DFT results

crystal & symmetry & case & theory & formation enthalpy [eV per atom] \\
\hline
TcAg2Zn & P4/nmm & no spin & r2SCAN & -0.03 \\